[r2SCAN] InAl3AsBi3 in R3m (remark: doubtful; metallic, and in good metals electrons carry most of the heat; the lattice part leaves out scattering by electrons, so may be too high): average lattice thermal conductivity at room temperature = 4.410 W/mK, lattice thermal conductivity perpendicular to the c axis at room temperature = 5.602 W/mK, c-axis phonon thermal conductivity κ_ph at room temperature = 2.028 W/mK, directionally averaged lattice thermal conductivity at room temperature without isotope scattering = 4.411 W/mK